Compound & System & Method & Remark & 0 K thermochemical limit for the reaction [eV] \\
\hline
the gas-phase dissociative electron attachment e⁻ + SF3Br → SF3⁻ + Br & - & ωB97M-V//ωB97X-D3(BJ) & not checked against measurements & -1.20 \\
dissociative electron capture by gaseous WCl$_5$ to give WCl$_4$⁻ and atomic chlorine & - & PBE0-D3(BJ)//ωB97X-D3(BJ) & not checked against measurements & 0.66 \\
electron-induced loss of a singly charged bromine cation from gas-phase OsBr$_3$ leaving neutral OsBr$_2$ and 2 free electrons & - & PBE0-D3(BJ)//ωB97X-D3(BJ) & not checked against measurements & 14.50 \\
gas-phase dissociative ionization e⁻ + Ga(allyl)Me2 → Ga(allyl)Me + CH3⁺ + 2 e⁻ & - & B2GP-PLYP-D3(BJ)//ωB97X-D3(BJ) & not checked against measurements & 12.91 \\
gas-phase dissociative ionization e⁻ + dmp → CH2NMe2⁺ + C2H4 + 2 e⁻ & parent molecule: 3-dimethylaminopropyl radical & B2GP-PLYP-D3(BJ)//ωB97X-D3(BJ) & not checked against measurements & 6.04 \\
gas-phase dissociative electron attachment e⁻ + HfMeCl → HfCl + CH3⁻ & - & PBE0-D3(BJ)//ωB97X-D3(BJ) & not checked against measurements & 3.19 \\
electron-attachment-induced OH loss from gas-phase ZrCl(OH)$_3$ giving ZrCl(OH)$_2$⁻ & - & ωB97M-V//ωB97X-D3(BJ) & not checked against measurements & 4.79 \\
gas-phase ion-pair formation e⁻ + AlH2(SiMe3) → AlH(SiMe3)⁺ + H⁻ + e⁻ & - & r²SCAN-D4//ωB97X-D3(BJ) & not checked against measurements & 8.80 \\
the gas-phase dissociative electron attachment e⁻ + Ti(CF3)(OMe)3 → Ti(OMe)3⁻ + CF3 & - & ωB97M-V//ωB97X-D3(BJ) & not checked against measurements & 2.52 \\
gas-phase dissociative ionization e⁻ + AlCl2(NEtMe) → AlCl2⁺ + NEtMe + 2 e⁻ & - & ωB97M-V//ωB97X-D3(BJ) & not checked against measurements & 11.75 \\
gas-phase dissociative electron attachment e⁻ + Ta(NtBu) → Ta + NtBu⁻ & - & B2GP-PLYP-D3(BJ)//ωB97X-D3(BJ) & not checked against measurements; an atom's spin-orbit lowering may be too small & 5.80 \\
the gas-phase ion-pair formation e⁻ + ZnMe(GeH3) → Zn(GeH3)⁺ + CH3⁻ + e⁻ & - & ωB97M-V//ωB97X-D3(BJ) & not checked against measurements & 9.77 \\